At the HSE level, Y on La's site in hexagonal La2O3 in P-3m1 (remark: a level of Y_La(-1) may be missing) shows a transition level above valence band (0/-1) of 5.12 eV and a transition level below conduction band (0/-1) of 0.19 eV.
According to r2SCAN with HSE06 band edges, an Ag-on-Au antisite (Ag(Au)) in AgAuO₂ in P2₁/c (remark: further charges may be stable) has an emission width at 300 K (hole capture at charge -1) of 0.24 eV.
At the r²SCAN level, a (103) slab of SrAg₂InGe in Imm2 (In-terminated, with Ge beneath) shows a work function of 3.72 eV.
According to HSE, S-site N (N(S)) in HfS₃ in P2₁/m (site 2e at 0.62 0.25 0.83) has a transition level above valence band (+1/0) of 0.17 eV, a transition level below conduction band (+1/0) of 1.80 eV, a transition level above valence band (0/-1) of 1.25 eV and a transition level below conduction band (0/-1) of 0.72 eV.